{"formula": "one chlorine atom introduced into the amorphous Ti35Al15N50 structure", "case": "gas-phase Cl2 in equilibrium with the half-filled most stable site, ideal-gas approximation, mean over simulation cells", "xc": "RPBE on rescaled r2SCAN geometries", "remark": "not checked against measurements; the glass itself settled at a site, which makes this unsure; a cell of the glass isn't fully settled; a most stable site has a host atom moved to another place, and a lower one may have been missed; a site's energy may be too low, if the glass itself settled; a learned potential made the glass", "decadic logarithm of the 25 °C gas pressure in bars": -30.0, "decadic logarithm of the 100 °C gas pressure in bars": -22.1, "decadic logarithm of the 400 °C gas pressure in bars": -8.2}
{"formula": "an extra N atom in amorphous Ru70Ta30", "case": "mean over cells, most stable site half filled in equilibrium with ideal N2 gas", "xc": "r2SCAN meta-GGA", "remark": "not checked against measurements; the glass itself settled at a site, which makes this unsure; a most stable site has a host atom moved to another place, and a lower one may have been missed; a learned potential made the glass", "decadic logarithm of the 25 °C gas pressure in bars": -29.8, "decadic logarithm of the 100 °C gas pressure in bars": -22.0, "decadic logarithm of the 400 °C gas pressure in bars": -8.3}